Simulation summary

When lithiotantite (LiTa3O8) is calculated with DFT-r2SCAN, the average Li Bader charge is 0.92 e, the average Ta Bader charge is 3.04 e and the average O Bader charge is -1.25 e.
We ran DFT-r2SCAN on Ru2TiSi (Fm-3m) and found that its energy spacing of the two uppermost valence bands is 0.00 eV.
We ran DFT-r2SCAN on BaAuSnGe2 (I4mm) and found that its unscreened Drude plasma energy is 4.84 eV, its minimum unscreened plasma energy over polarizations is 2.65 eV, its lowest plasmon energy ħω_pl is 11.49 eV, its localised surface plasmon Q factor (−ε1/ε2) for 633 nm light is 0.23, its total solar absorptance of an opaque surface is 40 % and its visible transmittance T_vis at a film thickness of 10 nm is 27 %.
When tetragonal calcium copper aluminum germanide Ca2CuAl4Ge2 (I4/mmm) is calculated with DFT-r2SCAN, the CIE 1976 lightness is 76, the a* value is 1, the CIE b* is -8 and the chroma in the CIE L*a*b* colour space is 8.
When orthorhombic calcium zinc germanide Ca3Zn6Ge5 (Pmmn) is calculated with DFT-r2SCAN, the density of electronic states at εF is 0.23 per eV per atom.
When C24H16F4N2O4 (P-1) is calculated with DFT-HSE06, the calculated smallest direct gap is 4.09 eV and the bandgap calculated with spin–orbit coupling (SOC) is 4.06 eV.
We ran r²SCAN+rVV10 on orthorhombic Sn3TeS2 (Immm) and found that its Im ε_inter at ħω = 0.5 eV is 18, its Im ε_inter at ħω = 0.75 eV is 15, its Im ε_inter at ħω = 1 eV is 27, its Im ε_inter at ħω = 1.25 eV is 30, its Im ε_inter at ħω = 1.5 eV is 33 and its Im ε_inter at ħω = 2 eV is 36.
We ran r²SCAN+U on triclinic MgFeP2O7 (P-1) and found that its maximum integrated spin magnetization within an atomic sphere is 3.39 μB.